{"formula": "(0001)-oriented wurtzite AlN between shorted (111)-oriented niobium electrodes", "case": "8 cation planes thick, bcc Nb strained to fit the film, abrupt single-domain model, at the interface that the polarization points away from", "xc": "r²SCAN+rVV10", "remark": "not checked against measurements; an electrode reconstructed", "areal density of N(film)–Nb(electrode) contacts [per nm²]": 17.2, "minimum N(film)–Nb(electrode) interatomic distance d_min [Å]": 2.03, "mean separation of film N and electrode Nb atoms in contact across the interface [Å]": 2.36, "areal density of Al(film)–Nb(electrode) contacts [per nm²]": 22.3, "minimum Al(film)–Nb(electrode) interatomic distance d_min [Å]": 2.52, "mean separation of film Al and electrode Nb atoms in contact across the interface [Å]": 3.06}